Calculated properties

Compound; Space group; Case; Method; Result
molybdenum (Mo); Im-3m; Mo-site In impurity at the mixed dislocation (b = 1/2⟨111⟩, character angle 71°), b = 1/2⟨111⟩, line direction ⟨111⟩, slip plane (110), defect spacing of 8.1 Å along the line; GGA-PBEsol; "bulk value of the shortest In bond length 2.77 Å; q_Löwdin(In), bulk -0.80 e"
silicon (Si); Fd-3m; In_Si at a 60-degree perfect dislocation, Burgers vector 1/2⟨110⟩, line along ⟨110⟩, glide plane (111), core structure: glide set, with a 5/7 ring and its core atoms paired along the line, one defect per 15.4 Å of line; r²SCAN; "nearest-neighbor distance of In at the dislocation core, charge state -1 2.55 Å; q_Löwdin(In) at the dislocation core, defect charge q = -1 -0.04 e; distance r from the core center, most stable site, charge state -1 3.7 Å; Voronoi excess volume, before segregation, of its most favourable core site at charge -1 13.2 %"